Crystal  Space group  System  Theory  Result
L12 PtNi3  Pm-3m  on the lattice of MnNi3  rSCAN  density of electronic states g(E) within roughly 0.2 eV on either side of the Fermi level 1.203 states/eV per atom; spin polarization around the Fermi energy -75.51 %; highest spin moment of any atom 0.856 μ_B
tungsten niobium silicide WNbSi4  C2/m  -  BLYP  density of electronic states g(E) within roughly 0.2 eV on either side of the Fermi level 0.285 states/eV per atom